First-principles data

Cd2SiGeP3Bi (P1, No. 1) was studied in PET-MAD-S 1.6+D3(BJ) (machine-learned potential), where its formation energy equals -0.1 eV atom⁻¹.